First-principles data

Q: What does r2SCAN give for Mn-for-Rh substitution at the Σ5 (310)[001] symmetric tilt grain boundary in RhAl of CsCl type (most stable site, solute coverage of 1 atom per 0.84 nm²)?
A: The shortest Mn-Rh distance from the solute is 2.43 Å, the shortest Mn-Al distance from the solute is 2.64 Å, the Bader charge of the Mn solute is 0.35 e, the Hirshfeld magnetic moment of the Mn solute is 3.74 μB and the Voronoi volume of the Mn solute is 15.2 Å³.